First-principles data

reaction Ru(EtCp)2(g) + 3/2 SiH3Cl(g) → RuSi(s) + 2 cyclo[C(CHCH3)CHCHCHCH](g) + 1/2 SiHCl3(g) + 3 H2(g) / r²SCAN+rVV10//rev-vdW-DF2 (remark: this method missed its lab check, putting depositions too far uphill) / reaction energy (electronic) 1.25 eV / ΔrG at 200 °C, pi = 1 bar for every gas -1.15 eV / ΔrG at 300 °C, pi = 1 bar for every gas -1.58 eV / ΔrG at 400 °C, pi = 1 bar for every gas -2.00 eV
non-crystalline In–Ga–Zn oxide with [In]:[Ga]:[Zn] = 1:1:2, O atom (neighbours Zn at 1.90 Å (which has 3 O), Zn at 1.98 Å (4 O), Zn at 2.00 Å (4 O), In at 2.24 Å (6 O); 2.55 Å from the defect) at an O vacancy (charge +2; the missing O was bonded to 2 In and 2 Zn; nearest metals Zn at 2.1 Å, In at 2.1 Å, In at 2.5 Å, Zn at 2.7 Å and Zn at 3.3 Å) / r2SCAN (remark: such values missed their lab check; a learned potential made the glass; the sign means little, as η is near 1) / oxygen-17 quadrupolar coupling C_Q -1.57 MHz / η (EFG) 0.96
the reaction RhCl(CO)2* → RhCl(CO)* + CO* on Rh(111) precovered with 11.9 H per nm², 1.01 nm² cell / harmonic transition-state theory on rev-vdW-DF2 (remark: this method missed its lab check on clean surfaces' barriers; may be too fast, as any rise to the separated fragments isn't counted) / log10 kf(200 °C) in s⁻¹ 11.1 / log10 kf(300 °C) in s⁻¹ 11.4 / log10 kf(400 °C) in s⁻¹ 11.6 / log10 of the probability of reaction per impinging gas molecule at 300 °C, provided the layer does not block it 0.0
CH2CH_ads → C2H2_ads + H_ads on silicon-terminated NiSi2(111) / optB88-vdW//rev-vdW-DF2 (remark: the same calculation in rev-vdW-DF2 missed its lab check) / Ea from the adsorbed reactant 1.45 eV